Computed values

ordered CsSbS0.5Se1.5 (P1) | HSE06 | density 3.928 g/cc | average nearest-neighbor distance 2.792 Å | cell parameter a 7.152 Å | b 7.230 Å | unit-cell parameter c 7.356 Å | average bond length from Cs to its 6 closest atoms 3.696 Å
NiSbTi (P63mc) | PET-OMat-S (machine-learned potential) | C44 60.38 GPa | Poisson's ratio ν_H in the Hill approximation 0.291 | longitudinal sound velocity v_l (polycrystalline) 5.022 km s⁻¹ | polycrystalline shear wave velocity 2.725 km s⁻¹ | elastic Debye temperature θ_D 354.4 K
Mg3BN3 (P63/m) | MACE-MPA-0 (machine-learned potential) | formation energy per atom -0.90 eV/atom
ordered In0.75Al0.25P0.25As0.75 (P3m1) | LDA | formation energy per atom -0.25 eV/atom
Ti6PtIn (Pm-3) | PBEsol (remark: without LO-TO splitting) | top zone-centre optical mode 309 cm-1
ordered Sr0.5Ca0.5N2 (C2), +1% uniaxial strain along [010] | PBEsol (remark: without LO-TO splitting) | top zone-centre optical mode 1590 cm-1
W2InGaO8 (Imm2) | AM05 | density of states N(E) averaged over approximately E_F ± 0.4 eV 0.446 states/eV per atom
NaLi2LaBi2 (P-3m1) | r2SCAN | atomic volume 25.9 A^3/atom